amorphous ZrO2 on amorphous Al2O3, Al atom (bonded to 4 O at 1.77 to 1.87 Å and 1 Al at 2.80 Å; 1.9 Å from the defect's centre; 3.8 Å into the amorphous Al2O3 from the interface) at an O vacancy (charge 0; 4.2 Å into the amorphous Al2O3 from the interface) in a stack; hybrid DFT (HSE06) (remark: one small model of the interface); ground-state intrinsic atomic orbital (IAO) charge on the aluminum atom: 1.17 e